{"compound": "Al2Ga2N3As", "space_group": "Cm, No. 8", "method": "AM05", "remark": "doubtful: it includes the strain energy of another functional's geometry", "ΔH_mix relative to Ga4N3As (Cm) and Al4N3As (Cm) [meV per atom]": -29.41}